At the LDA level, the (110) surface of Cd2OSe (Cmc21) (10.8 Å film) (remark: doubtful: the cells may differ in a second way, such as a distortion that only some of them made, so their differences needn't come from the stated change) shows an electron affinity (EA) of 5.02 eV.
At the rev-vdW-DF2 level, an In2Sr3As4(110) slab (#12) (12.1 Å thick film) shows an electron affinity (EA) of 3.09 eV.
At the PBEsol level, an orthorhombic gadolinium nickelate(100) slab (5.5 Å thick film) shows an electron affinity (EA) of 5.38 eV.
At the r2SCAN+rVV10 level, a CuYO3(010) slab (#57) (18.2 Å thick film) shows an electron affinity (EA) of 4.86 eV.
According to r2SCAN+rVV10, a 2D sheet of GST-124 (GeSb2Te4) (#160) (2 monolayers) (remark: doubtful) has an electron affinity (EA) of 5.16 eV.
According to HISS, the (010) surface of Cs2AgCl7 (I4/mmm) (7.6 Å film) has an electron affinity (EA) of 5.81 eV.
According to HSE06, a CdBeSe2(100) slab (#33) (13.5 Å thick film) has an electron affinity (EA) of 3.50 eV.
At the r2SCAN level, a MgRbSb(100) slab (#129) (7.3 Å thick film) shows an electron affinity (EA) of 2.56 eV.
At the r2SCAN level, an ordered In0.4Al0.6P0.2As0.8(010) slab (#8) (6.1 Å thick film) shows an electron affinity (EA) of 4.71 eV.
At the HSE06+D3(BJ) level, a 2D sheet of HfSeTe (#12) (2 monolayers) (remark: doubtful: this k-mesh is coarse for a metal) shows an electron affinity (EA) of 4.76 eV.
According to mTASK, a neutral missing sulfur atom (next to 2 Al and 1 Ga) in a sheet of AlGaS3 (20 atoms per supercell) (remark: doubtful) has an electron affinity (EA) of 3.04 eV.
According to vdW-DF3-opt2, an AlSiO3(10-10) slab (#162) (16.4 Å thick film) has an electron affinity (EA) of 2.50 eV.